DFT results

1. Th2VMn3 [P63/mmc]: r²SCAN+rVV10 magnetic moment 0.0 μB/atom